When the product complex of the gas-phase reaction Hf(CH3)2Cp2 + Si(OH)(OSiH3)3 → Hf(CH3)Cp2(OH) + Si(CH3)(OSiH3)3 (singlet; second reactant: a molecular model of a lone silanol; surface modeled: silica) is calculated with ωB97X-D3(BJ), the S − ΣS(free reactants) at 298 K, 1 bar is -214.2 J/(mol K) and the sum of Hirshfeld charges on the atoms of the first reactant is 0.21 e.
We ran ωB97X-D3(BJ) on an intermediate of the gas-phase ligand exchange Ni(tmeda)Cl2 + AlH(CH3)2 → NiH(tmeda)Cl + Al(CH3)2Cl (triplet, with both the old and the new bonds; tmeda: tetramethylethylenediamine) and found that its S − ΣS(free reactants) at 298 K, 1 bar is -185.9 J/(mol K), its bond length d_Ni–Al of the additional bond between the two reacting species is 2.75 Å, its Ni-Al Mayer bond order (extra bond between the reactants) is 0.19, its sum of Hirshfeld charges on the atoms of the first reactant is 0.16 e and its excess of spin-up over spin-down electrons on the first reactant's atoms is 1.93.
We ran ωB97X-D3(BJ) on the encounter complex in the gas-phase protolytic reaction of MoCl5 with HCOOH yielding Mo(HCOO)Cl4 and HCl (total electron spin 1/2) and found that its S − ΣS(free reactants) at 298 K, 1 bar is -167.4 J/(mol K), its sum of Hirshfeld charges on the atoms of the first reactant is -0.12 e and its excess of spin-up over spin-down electrons on the first reactant's atoms is 0.98.
We ran ωB97X-D3(BJ) on the reactant complex of the gas-phase oxidative addition Ir(acac)(cod) + HI → IrH(acac)(cod)I (singlet; acac: acetylacetonate, cod: 1,5-cyclooctadiene) and found that its S − ΣS(free reactants) at 298 K, 1 bar is -144.8 J/(mol K) and its sum of Hirshfeld charges on the atoms of the first reactant is 0.18 e.
We ran ωB97X-D3(BJ) on the pre-reactive complex in the gas-phase reaction of MoF6 with (CH3)3CNH2 forming Mo((CH3)3CNH)F5 and HF (singlet state) and found that its S − ΣS(free reactants) at 298 K, 1 bar is -175.5 J/(mol K) and its sum of Hirshfeld charges on the atoms of the first reactant is -0.26 e.
When the product complex of the gas-phase abstraction TiCpCl3 + H → TiCpCl2 + HCl (total electron spin 1/2) is calculated with ωB97X-D3(BJ), the S − ΣS(free reactants) at 298 K, 1 bar is -90.0 J/(mol K), the bond length d_Cl–H of the additional bond between the two reacting species is 2.05 Å, the Cl-H Mayer bond order (extra bond between the reactants) is 0.14, the sum of Hirshfeld charges on the atoms of the first reactant is -0.13 e and the excess of spin-up over spin-down electrons on the first reactant's atoms is 0.99.
We ran ωB97X-D3(BJ) on the product-side complex on the gas-phase pathway from CH3CH2SH + Si(O)(OSiH3)3 to CH2CH2SH + Si(OH)(OSiH3)3 (doublet; second reactant: a molecular model of a non-bridging oxygen, which is an Si-O radical; surface modeled: silica) and found that its S − ΣS(free reactants) at 298 K, 1 bar is -186.0 J/(mol K), its sum of Hirshfeld charges on the atoms of the first reactant is 0.26 e and its excess of spin-up over spin-down electrons on the first reactant's atoms is 0.99.
We ran ωB97X-D3(BJ) on the intermediate complex on the reactant side of the transition state for the gas-phase insertion SiH2I2 + SiH2 → SiH3SiHI2 (singlet state) and found that its S − ΣS(free reactants) at 298 K, 1 bar is -142.1 J/(mol K), its bond length d_I–Si of the additional bond between the two reacting species is 2.71 Å, its I-Si Mayer bond order (extra bond between the reactants) is 0.59 and its sum of Hirshfeld charges on the atoms of the first reactant is 0.17 e.
When an intermediate complex in the ligand exchange HfI4 + AlH3 → HfHI3 + AlH2I in the gas phase (on the singlet surface, new bonds made with the old ones still present) is calculated with ωB97X-D3(BJ), the S − ΣS(free reactants) at 298 K, 1 bar is -144.5 J/(mol K), the bond length d_Hf–Al of the additional bond between the two reacting species is 2.75 Å, the Hf-Al Mayer bond order (extra bond between the reactants) is 0.43, the bond length d_Hf–H of the additional bond between the two reacting species is 2.07 Å, the Hf-H Mayer bond order (extra bond between the reactants) is 0.36 and the sum of Hirshfeld charges on the atoms of the first reactant is -0.05 e.
When an intermediate of the gas-phase ligand exchange Al(CH3CH(CH3)O)(CH3)2 + AlCl3 → Al(CH3)2Cl + Al(CH3CH(CH3)O)Cl2 (on the singlet surface, new bonds made with the old ones still present) is calculated with ωB97X-D3(BJ), the S − ΣS(free reactants) at 298 K, 1 bar is -200.6 J/(mol K) and the sum of Hirshfeld charges on the atoms of the first reactant is 0.10 e.
When the reactant complex of the gas-phase protolysis InCl3 + HI → InCl2I + HCl (singlet) is calculated with ωB97X-D3(BJ), the S − ΣS(free reactants) at 298 K, 1 bar is -103.5 J/(mol K) and the sum of Hirshfeld charges on the atoms of the first reactant is -0.29 e.
When the reactant complex of the gas-phase protolysis Co(acac)2 + HCOOH → Co(HCOO)(acac) + Hacac (quartet; Hacac: acetylacetone (enol), acac: acetylacetonate) is calculated with ωB97X-D3(BJ), the S − ΣS(free reactants) at 298 K, 1 bar is -151.6 J/(mol K), the sum of Hirshfeld charges on the atoms of the first reactant is -0.03 e and the excess of spin-up over spin-down electrons on the first reactant's atoms is 2.96.
When the encounter complex of RhCl(PF3)2 and NH3 en route to the oxidative-addition product RhH(NH2)Cl(PF3)2 in the gas phase (singlet state) is calculated with ωB97X-D3(BJ), the S − ΣS(free reactants) at 298 K, 1 bar is -148.8 J/(mol K) and the sum of Hirshfeld charges on the atoms of the first reactant is -0.24 e.
We ran ωB97X-D3(BJ) on the pre-reaction complex of the gas-phase reaction CH3CH2OH + SiH(NH2)3 → H2 + Si(NH2)3(OCH2CH3) (singlet; second reactant: a molecular model of a hydride on nitride; surface modeled: silicon nitride) and found that its S − ΣS(free reactants) at 298 K, 1 bar is -152.9 J/(mol K) and its sum of Hirshfeld charges on the atoms of the first reactant is -0.04 e.
We ran ωB97X-D3(BJ) on the encounter complex in the gas-phase protolytic reaction of TaF5 with HCOOH yielding Ta(HCOO)F4 and HF (singlet state) and found that its S − ΣS(free reactants) at 298 K, 1 bar is -163.1 J/(mol K) and its sum of Hirshfeld charges on the atoms of the first reactant is -0.22 e.
When the reactant complex of the gas-phase protolysis MoCl5 + N2H4 → Mo(NH2NH)Cl4 + HCl (doublet) is calculated with ωB97X-D3(BJ), the S − ΣS(free reactants) at 298 K, 1 bar is -160.4 J/(mol K), the sum of Hirshfeld charges on the atoms of the first reactant is -0.21 e and the excess of spin-up over spin-down electrons on the first reactant's atoms is 1.00.
We ran ωB97X-D3(BJ) on the pre-reaction complex in the gas-phase reaction of CH3C(O)OH with cyclo[OSiH2OSiH2] to give CH3C(O)OSiH2OSiH2OH (singlet; second reactant: a molecular model of a siloxane ring of two Si; surface modeled: silica) and found that its S − ΣS(free reactants) at 298 K, 1 bar is -153.8 J/(mol K) and its sum of Hirshfeld charges on the atoms of the first reactant is 0.11 e.
We ran ωB97X-D3(BJ) on an intermediate complex in the ligand exchange Ni(CH2CHCH2)2 + SiH2Cl2 → Ni(CH2CHCH2)Cl + SiH2ClCH2CHCH2 in the gas phase (singlet, whose only reacting bonds are the old Ni-C and the new Ni-Cl and the new Si-C, off the path) and found that its S − ΣS(free reactants) at 298 K, 1 bar is -164.5 J/(mol K), its bond length d_Ni–Si of the additional bond between the two reacting species is 2.25 Å, its Ni-Si Mayer bond order (extra bond between the reactants) is 0.56 and its sum of Hirshfeld charges on the atoms of the first reactant is 0.30 e.
When the product complex of the gas-phase ligand exchange TiCl4 + Al(N(CH3)2)3 → Ti(N(CH3)2)Cl3 + Al(N(CH3)2)2Cl (singlet state) is calculated with ωB97X-D3(BJ), the S − ΣS(free reactants) at 298 K, 1 bar is -177.4 J/(mol K), the bond length d_Ti–N of the additional bond between the two reacting species is 2.07 Å, the Ti-N Mayer bond order (extra bond between the reactants) is 0.66, the bond length d_Cl–Al of the additional bond between the two reacting species is 2.20 Å, the Cl-Al Mayer bond order (extra bond between the reactants) is 0.78 and the sum of Hirshfeld charges on the atoms of the first reactant is -0.30 e.
We ran ωB97X-D3(BJ) on the encounter complex in the gas-phase protolytic reaction of WOCl4 with H2O2 yielding WO(OOH)Cl3 and HCl (singlet state) and found that its S − ΣS(free reactants) at 298 K, 1 bar is -150.7 J/(mol K) and its sum of Hirshfeld charges on the atoms of the first reactant is -0.11 e.
We ran ωB97X-D3(BJ) on the reactant complex of the gas-phase ligand exchange Ir(EtCp)(chd) + AlCl3 → Ir(chd)Cl + Al(EtCp)Cl2 (singlet; chd: 1,3-cyclohexadiene) and found that its S − ΣS(free reactants) at 298 K, 1 bar is -175.5 J/(mol K) and its sum of Hirshfeld charges on the atoms of the first reactant is 0.32 e.
We ran ωB97X-D3(BJ) on the reactant complex of the gas-phase reaction Mo(MeCp)(CO)2(NO) + Si(OH)(NH2)3 → Mo(OSi(NH2)3)(CO)2(NO) + MeCpH (singlet; second reactant: a molecular model of a silanol on nitride; surface modeled: silicon nitride; MeCpH: 1-methylcyclopentadiene) and found that its S − ΣS(free reactants) at 298 K, 1 bar is -186.2 J/(mol K) and its sum of Hirshfeld charges on the atoms of the first reactant is 0.06 e.
When the product-side complex on the gas-phase pathway from H2O + Si(OCH3)(OSiH3)3 to Si(OH)(OSiH3)3 + CH3OH (singlet; second reactant: a molecular model of a methoxy group; surface modeled: silica) is calculated with ωB97X-D3(BJ), the S − ΣS(free reactants) at 298 K, 1 bar is -140.4 J/(mol K) and the sum of Hirshfeld charges on the atoms of the first reactant is 0.11 e.
We ran ωB97X-D3(BJ) on the reactant complex of the gas-phase ligand exchange Si(CH3)3(N(CH3)2) + AlCl3 → SiCl(CH3)3 + Al(N(CH3)2)Cl2 (singlet state) and found that its S − ΣS(free reactants) at 298 K, 1 bar is -201.2 J/(mol K) and its sum of Hirshfeld charges on the atoms of the first reactant is 0.33 e.